Compound, Case, Method, Remark, Result
N-decorated O vacancy near the interface of amorphous Al₂O₃ on amorphous InGaZn₄O₇, 1.0 Å into the amorphous InGaZn4O7 from interface 1, HISS, one site in one model; includes a wider rearrangement of the stack; the same calculation in HSE06 missed its lab check, transition level above valence band of amorphous InGaZn4O7 (+3/+2) 1.34 eV; transition level above valence band of amorphous InGaZn4O7 (+2/0) 1.85 eV; transition level above valence band of amorphous InGaZn4O7 (+2/-1) 1.83 eV
an O vacancy near the interface of amorphous HfO2 on amorphous InGaZn4O7, 0.9 Å into the amorphous InGaZn4O7 from interface 2, TASK, one site in one model; the glass itself may hold the carrier; a nearby site is lower; a lower state of another sort isn't counted; a lower structure may be missing; the same calculation in HSE06 missed its lab check, transition level above valence band of amorphous InGaZn4O7 (+2/+1) 0.42 eV